* BiSrS₂F (space group P4/nmm): r2SCAN+rVV10 E_form -2.03 eV/atom
* RbAg3Cd2 (space group Cmcm): r2SCAN meta-GGA E_form -0.05 eV/atom
* ZnZrGe₂ (space group P4/nmm): r2SCAN meta-GGA E_form -0.47 eV/atom
* TaNi2Te2 (space group Pnma): r2SCAN+rVV10 E_form -0.38 eV/atom